Simulation summary

Calculations on the (11-20) surface of TiNiAl2 (space group P3m1) (7.0 Å film) with vdW-DF-cx (remark: doubtful: it includes the strain energy of another functional's geometry) yield a surface energy of 1.53 J m⁻².